Calculated properties

When the Ag-Ni-Cu-Al compound AgNiCuAl [Pmmm] is calculated with WC, the density of states within about 0.2 eV of the Fermi energy is 0.421 states/eV per atom and the avg. Fermi velocity vF is 6.065 10⁵ m/s.